First-principles data

crystal; symmetry; system; theory; result
Y2PdAg; P4/mmm; +2% biaxial strain in the (110) plane; r2SCAN; lowest zone-center optical phonon frequency (negative if imaginary) 70.38 cm^-1
AgYSe2; C2; -; PBEsol; "directional harmonic mean hole mass ⟨1/mh*⟩⁻¹ 0.477 m0; isotropic shear modulus μ (Hill approximation) 20.62 GPa; polycrystalline Young's modulus (Hill) 55.55 GPa; Hill-averaged Poisson ratio 0.347; polycrystalline longitudinal elastic wave velocity vl 3.769 km s⁻¹"